Computed values

- OH-terminated anatase TiO2(001) with 4.7 terminal OH groups per nm², reaction O-H* + O-Ti(OMe)3* → (O)2Ti(OMe)2* + MeOH (later ligand exchange; following O-H* + Ti(OMe)4 → O-Ti(OMe)3* + MeOH; the grafted Ti is bonded to one O and one OH of the surface), in-plane supercell area 1.28 nm²: RPBE//r²SCAN+rVV10 (remark: r2SCAN+rVV10 missed its lab check on barriers; may be largely strain; other bonds change too) overall activation energy, largest rise from any state to a later one, with desorption included 1.00 eV